Within hybrid DFT (HSE06), C14H18CoN12O8 in P-1 is found to have a computed band gap Eg of 3.2 eV.
VRhPdZn intermetallic in P4mm was studied in DFT (r2SCAN), where its electric field gradient Vzz at Pd equals 2.74 ×10²¹ V/m², its asymmetry parameter of the electric field gradient at Pd equals 0.03, its magnitude of the Pd quadrupole coupling constant equals 43.7 MHz, its highest Pd NQR frequency equals 13.1 MHz, its electric field gradient Vzz at Zn equals -0.83 ×10²¹ V/m² and its asymmetry parameter of the electric field gradient at Zn equals 0.30.
Zr3Cu4Ga4 in Immm was studied in DFT (r2SCAN), where its per-atom electron population of the occupied Ga(4p) states equals 2.7 and its gallium 4p band centre (filled states only, Fermi level at zero) equals -2.62 eV.
Within DFT (r2SCAN), Mg2RhIn intermetallic in P63/mmc is found to have a density of states at the Fermi level of 0.56 per eV per atom.
Within r2SCAN+rVV10, the silver tantalum chloride AgTaCl6 in R-3 is found to have an electron band mass of 1.90 m0.
Within DFT (r2SCAN), Zr2Rh in I4/mcm is found to have a ρ × λ (worst axis) of 12.4 ×10⁻¹⁶ Ω m².
the strontium magnesium zinc fluoride SrMg2ZnF8 in Cmmm was studied in DFT (r2SCAN), where its ratio of bulk to shear moduli (K/G) equals 2.66, its speed of longitudinal sound waves equals 5.96 km s⁻¹, its shear wave velocity equals 2.99 km s⁻¹, its average speed of sound equals 3.35 km s⁻¹, its T_Debye equals 425 K and its κ_min equals 1.2 W/(m·K).
Cs3NaZn2Sn2 intermetallic in Pm was studied in DFT (r2SCAN), where its magnitude of the Zn quadrupole coupling constant equals 37.4 MHz and its highest Zn NQR frequency equals 11.1 MHz.
Within DFT (r2SCAN), Sr2MgAu4Ga3 in P-4m2 is found to have a modulus of rigidity of 19.3 GPa, a modulus of elasticity of 53.1 GPa, a Poisson's ratio of 0.38, a theoretical density of 9.08 g cm⁻³, a bulk modulus of 71.5 GPa and an AU of 0.75.
O'3-NaNiO2 in C2/m was studied in r2SCAN+U, where its magnetization M equals 0.0 Bohr magnetons per atom.
Within r2SCAN+U, Sr(VO)2(AsO4)2 in P212121 is found to have an atomic volume of 13 Å3/atom.
Within r2SCAN+rVV10, Cu2O4S2Sb2Y in I4/mmm is found to have a magnitude of the O quadrupole coupling constant of 4.69 MHz, a highest O NQR frequency of 1.25 MHz, an electric field gradient Vzz at S of -2.97 ×10²¹ V/m², an asymmetry parameter of the electric field gradient at S of 0.00, a magnitude of the S quadrupole coupling constant of 4.99 MHz and a highest S NQR frequency of 2.49 MHz.